Simulation summary

Formula  Symmetry  Case  Method  Remark  Result  measured
CrRu2Ni9  P4/mmm  -  SevenNet-l3i5 (machine-learned potential)  -  volume 11.3 Å³ per atom  -
Ca2SbH  P4/nmm  -  rSCAN  doubtful: it includes the strain energy of another functional's geometry  formation energy -1.04 eV per atom  -
FePd4Ni4  C2/m  -  DFT-PBEsol  -  shortest distance from Fe to its first shell of neighbours 2.577 Å; longest distance from Fe to its first shell of neighbours 2.679 Å  -
Co3Ni2  P4/mmm  -  r2SCAN+rVV10  -  formation energy -0.02 eV per atom  -
BaPbTiSe4  P21/m  -  DFT-r2SCAN  doubtful  hole mass (harmonic mean over directions) 1.169 m_e  -
Ca2CrO4  I4/mmm  [110]–[001] shear strain: +4.5%  PBEsol+SOC  -  density of states within about 0.2 eV of the Fermi level 0.342 states/eV per atom; largest spin moment on one atom 1.665 μB; largest orbital moment on one atom, in size 0.034 μB  -
Fe4CoGa5  P4/mmm  -  DFT-PBEsol  -  formation energy -0.19 eV per atom  -
gurimite (Ba3V2O8)  -  +1% [1-100] uniaxial strain  DFT-PBEsol  -  calculated smallest direct gap 3.878 eV  unstrained Ba3V2O8 (rhombohedral, R-3m): optical gap = 4.0 eV (fundamental absorption boundary, optical absorption)
ordered Mg0.2Cd0.8Se0.2Te0.8  R3m  -  GW (G₀W₀@r2SCAN)  -  calculated smallest direct gap 1.480 eV  -
TiAu2In  P4/mmm  -  DFT-HSE06  -  net magnetic moment 0.25 μB per atom  -
Sn2Cd3SeTe4  Cm  -  evGW0@r2SCAN  -  calculated smallest direct gap 1.646 eV  -
CO2  Pa-3  +3% [110] uniaxial strain  rev-vdW-DF2  -  calculated band gap 6.58 eV  -
beta-CuCNS  P63mc  -0.8% [1-100] uniaxial strain  DFT-PBEsol  -  hole mass (harmonic mean over directions) 0.718 m_e; energy relative to the unstrained cell 0.147 meV/atom; uniaxial stress, positive in tension -0.300 GPa  -
IrGa4Al  I4/mcm  -3.6% equibiaxial strain in (001), other strain components zero  DFT-PBEsol  -  density of states within about 0.4 eV of the Fermi level 0.359 states/eV per atom; energy relative to the unstrained cell 32.95 meV/atom; mean in-plane stress, positive in tension -9.940 GPa  -
Mg3BN3  P4/mmm  under biaxial strain of +1.5% in the (100) plane  SOGGA11  -  lowest optical phonon at the zone centre (negative if imaginary) 140.9 cm⁻¹  -
SrPd5  F-43m  -  DFT-PBEsol  -  bulk modulus 129 GPa  -
2H delafossite AgAlO2  -  under biaxial strain of +2.4% in the (11-20) plane  DFT-r2SCAN  -  onset of strong absorption (10 per μm) 3.336 eV; reflectance at 589 nm 18.15 %; refractive index at 589 nm 2.485; extinction coefficient at 589 nm 0.000; refractive index at 193 nm 0.905; extinction coefficient at 193 nm 0.938  -
Y6Si2PTe3  C2/m  -  PET-OMat-S (machine-learned potential)  -  volume 26.9 Å³ per atom  -
ordered Sr0.5Ca0.5O  R-3m  under biaxial strain of +2% in the (0001) plane  DFT-r2SCAN  -  hole mass (harmonic mean over directions) 0.941 m_e; energy relative to the unstrained cell 7.450 meV/atom; mean in-plane stress, positive in tension 3.949 GPa  -
YZrNO2  I212121  at 4 GPa  DFT-HSE06  -  longest distance from N to its first shell of neighbours 2.310 Å; change in volume -2.066 %  -
VPt7Ge2  I4/mmm  -  MACE-MPA-0 (machine-learned potential)  -  formation energy -0.44 eV per atom  -
Ca2NCl  R-3m  [1-100]–[11-20] shear strain: +1.5%  DFT-PBEsol  doubtful  mean electron effective mass 0.57 electron masses  -
CoPt7Si2  I4/mmm  -  DFT-PBEsol  -  volume 14.9 Å³ per atom  -
Ge2SnS3Se3  P3m1  -  DFT-HSE06  -  calculated band gap 0.53 eV  -